Simulation summary

(101) MgSc2Pd3 surface (space group #123), film 9.3 angstroms in thickness by DFT-HSE06 → density of states within about 0.2 eV of the Fermi level 0.444 states/eV per atom
FeCoSn4 (space group #97) by DFT-HSE06 → theoretical band gap 0.00 eV
(10-10) MgZrAl surface (space group #189), film 20.4 angstroms in thickness by r2SCAN+rVV10 → density of states within about 0.2 eV of the Fermi level 0.672 states/eV per atom
ScSbSeTe2 (space group #12), neutral Se vacancy (V(Se)) (next to 6 Sc), 30-atom host supercell, chemical potentials taken from the elemental phases by DFT (LDA) (remark: doubtful: it includes the strain energy of another functional's geometry) → defect formation energy 4.17 eV
(100) ZrPdSn surface (space group #62), film 13.0 angstroms in thickness by vdW-DF2 (remark: doubtful: it includes the strain energy of another functional's geometry) → surface energy 1.24 J/m²
Cr2ZnC (space group R-3m) by DFT-PBEsol → lowest optical phonon at the zone centre (negative if imaginary) 125.5 cm⁻¹
BaZn2AlSn (space group #107) by DFT-r2SCAN → energy of formation -0.37 eV per atom
SrGeF, (11-20) film, about 8 Å thick (on the ordered crystal's own axes), with Si for the outermost Ge by rMS-RPBEl → ionization potential 3.08 eV